First-principles data

At the harmonic transition-state theory on rev-vdW-DF2 level, the reaction Ru(dmpd)* + O* → Ru(CH3C(CH)CHC(CH2)CH3)* + OH* on Ru(10-15) (dmpd: 2,4-dimethylpentadienyl) (remark: this method missed its lab check on barriers) shows a log10 k_fwd (s⁻¹ per site, unit coverages) at 200 °C of -3.7, a log10 k_fwd (s⁻¹ per site, unit coverages) at 300 °C of -0.8, a log10 k_fwd (s⁻¹ per site, unit coverages) at 400 °C of 1.2 and a log10 kb (s⁻¹ per site, unit coverages) at 300 °C of -1.8.
At the harmonic transition-state theory on rev-vdW-DF2 level, CHCHCHCHCHC* + O* → CCHCHCHCHC* + OH* on Rh(111) (remark: this method missed its lab check on barriers) shows a log10 k_fwd (s⁻¹ per site, unit coverages) at 200 °C of 0.3, a log10 k_fwd (s⁻¹ per site, unit coverages) at 300 °C of 2.6, a log10 k_fwd (s⁻¹ per site, unit coverages) at 400 °C of 4.2 and a log10 kb (s⁻¹ per site, unit coverages) at 300 °C of 3.0.
At the harmonic transition-state theory on r²SCAN+rVV10//rev-vdW-DF2 level, the reaction MoCp(CO)(NO)* → Mo(CO)(NO)* + (Cp)* on Mo(110) (remark: the same calculation in rev-vdW-DF2 missed its lab check on barriers; a much lower path may exist; an earlier saddle may be higher; no saddle, and the path may rise further) shows a log10(k1/s⁻¹), forward step, T = 200 °C of -8.9, a log10(k1/s⁻¹), forward step, T = 300 °C of -5.2, a log10(k1/s⁻¹), forward step, T = 400 °C of -2.6 and a log10 kb (s⁻¹ per site, unit coverages) at 300 °C of -3.3.